First-principles data

With PET-OMat-S (machine-learned potential), we obtain for Sc5AsBi4 (Immm) a Hill-averaged shear modulus G_H of 29.98 GPa, a Young's modulus (Voigt–Reuss–Hill average) of 77.29 GPa, a Poisson's ratio (Hill) of 0.289, a polycrystalline longitudinal elastic wave velocity v_l of 3.739 km/s, a polycrystalline transverse sound velocity of 2.037 km/s and a Debye temperature from elastic constants of 228.0 K.
With rev-vdW-DF2, we obtain for TeAsI (No. 12) a Hill-averaged shear modulus G_H of 7.78 GPa, a Young's modulus (Voigt–Reuss–Hill average) of 20.78 GPa, an energy relative to the P3m1 phase of 12.61 meV per atom, a Poisson's ratio (Hill) of 0.336 and a harmonic mean of the directional hole effective masses of 0.717 m_e.